{"compound": "RaNbO3", "space_group": "Pm-3m", "method": "r²SCAN", "absorption of a small sphere in water (400 to 700 nm) [μm²/μm³]": 3.9, "absorption of a small sphere in water (700 to 1350 nm) [μm²/μm³]": 52}
{"compound": "TaAu5", "space_group": "P4/mmm", "method": "r²SCAN", "width of hyperbolic range [eV]": 0.00, "mean interband ε2 from 800 to 2500 nm": 46}